Calculated properties

Crystal  Symmetry  Case  Theory  Remark  Result
Ti3V2Ge3  P6_3/mcm  (0001) slab  r²SCAN  on (0001), with the saddle 0.44 eV below the gas  activation barrier Ea for dissociative adsorption of NH3(g) calculated with the r2SCAN functional 0.00 eV
Hf2NiAsP  P6_3/mmc  (0001) slab  r²SCAN  on (0001), with the saddle 0.52 eV below the gas  activation barrier Ea for dissociative adsorption of NH3(g) calculated with the r2SCAN functional 0.00 eV
YNi4P2  P4_2/mnm  (100) slab  r²SCAN  on (100), with the saddle 0.40 eV below the gas  activation barrier Ea for dissociative adsorption of NH3(g) calculated with the r2SCAN functional 0.00 eV
Sc3SiTe2  C2/m  (131) slab  r²SCAN  on (131), with the saddle 0.01 eV below the gas  activation barrier Ea for dissociative adsorption of NH3(g) calculated with the r2SCAN functional 0.00 eV
La4Ni3Au  Pmm2  (001) slab  r²SCAN  on the first side of (001), with the saddle 0.04 eV below the gas  activation barrier Ea for dissociative adsorption of NH3(g) calculated with the r2SCAN functional 0.00 eV
HfCo3  Pm-3m  (111) slab  r²SCAN  on (111), with the saddle 0.45 eV below the gas  activation barrier Ea for dissociative adsorption of NH3(g) calculated with the r2SCAN functional 0.00 eV
AgCuGa2O4  P-6m2  (11-20) slab  r²SCAN  on (11−20), with the saddle 0.70 eV below the gas  activation barrier Ea for dissociative adsorption of NH3(g) calculated with the r2SCAN functional 0.00 eV
LaZn3Ge  I4mm  (112) slab  r²SCAN  on the Ge side of (112), N next to La, H to Ge and La  activation barrier Ea for dissociative adsorption of NH3(g) calculated with the r2SCAN functional 0.30 eV; ΔE‡_diss(NH3*, r²SCAN) 1.22 eV; r2SCAN TS energy for NH3 dissociation relative to the gas-phase molecule and clean surface 0.302 eV
ZrZn  Pm-3m  (100) slab  r²SCAN  on the Zr side of (100), with the saddle 0.83 eV below the gas  activation barrier Ea for dissociative adsorption of NH3(g) calculated with the r2SCAN functional 0.00 eV
ZnInGeAs3  Cm  (010) slab  r²SCAN  on (010), with the saddle 0.14 eV below the gas  activation barrier Ea for dissociative adsorption of NH3(g) calculated with the r2SCAN functional 0.00 eV
ZnCr2O4  Fd-3m  (111) surface  r²SCAN  on (111), with the saddle 1.69 eV below the gas  activation barrier Ea for dissociative adsorption of NH3(g) calculated with the r2SCAN functional 0.00 eV
SmCoSi2  Cmcm  (110) slab  r²SCAN  on (110), with the saddle 0.21 eV below the gas  activation barrier Ea for dissociative adsorption of NH3(g) calculated with the r2SCAN functional 0.00 eV
CaLaNi2Si2  P-3m1  (10-12) surface  r²SCAN  on (10−12), with the saddle 0.14 eV below the gas  activation barrier Ea for dissociative adsorption of NH3(g) calculated with the r2SCAN functional 0.00 eV
Er5NiS4  I4/m  (001) slab  r²SCAN  on (001), with the saddle 0.42 eV below the gas  activation barrier Ea for dissociative adsorption of NH3(g) calculated with the r2SCAN functional 0.00 eV
Ho4SiTe3  Cmmm  (201) surface  r²SCAN  on (201), with the saddle 0.03 eV below the gas  activation barrier Ea for dissociative adsorption of NH3(g) calculated with the r2SCAN functional 0.00 eV
Sc4AsTe3  P6_3/mmc  (10-10) slab  r²SCAN  on (10−10), with the saddle 0.05 eV below the gas  activation barrier Ea for dissociative adsorption of NH3(g) calculated with the r2SCAN functional 0.00 eV
Th5Pb4  P6_3/mcm  (10-10) slab  r²SCAN  on (10−10), with the saddle 0.15 eV below the gas  activation barrier Ea for dissociative adsorption of NH3(g) calculated with the r2SCAN functional 0.00 eV
ScSnO  P4/nmm  (102) surface  r²SCAN  on (102), with the saddle 0.03 eV below the gas  activation barrier Ea for dissociative adsorption of NH3(g) calculated with the r2SCAN functional 0.00 eV
Ce3GeTe2  C2/m  (001) slab  r²SCAN  on (001), with the saddle 0.09 eV below the gas  activation barrier Ea for dissociative adsorption of NH3(g) calculated with the r2SCAN functional 0.00 eV
Ta3Al  Cmcm  (001) surface  r²SCAN  on (001), with the saddle 0.37 eV below the gas  activation barrier Ea for dissociative adsorption of NH3(g) calculated with the r2SCAN functional 0.00 eV
CoCu3Ga6  P3m1  (10-12) slab  r²SCAN  on the first side of (10−12), N next to Ga, H to Co  activation barrier Ea for dissociative adsorption of NH3(g) calculated with the r2SCAN functional 0.42 eV; ΔE‡_diss(NH3*, r²SCAN) 1.31 eV; r2SCAN TS energy for NH3 dissociation relative to the gas-phase molecule and clean surface 0.415 eV
Sc2SbS  Pnma  (111) slab  r²SCAN  on (111), with the saddle 0.52 eV below the gas  activation barrier Ea for dissociative adsorption of NH3(g) calculated with the r2SCAN functional 0.00 eV
Th2Co2Tl  P4/mbm  (201) slab  r²SCAN  on (201), with the saddle 0.15 eV below the gas  activation barrier Ea for dissociative adsorption of NH3(g) calculated with the r2SCAN functional 0.00 eV
PrMg6Si2  P4/mmm  (001) slab  r²SCAN  on the first side of (001), next to Mg  activation barrier Ea for dissociative adsorption of NH3(g) calculated with the r2SCAN functional 0.58 eV; ΔE‡_diss(NH3*, r²SCAN) 1.27 eV; r2SCAN TS energy for NH3 dissociation relative to the gas-phase molecule and clean surface 0.584 eV; r2SCAN dissociative adsorption energy of NH3 (adjacent fragments) -1.28 eV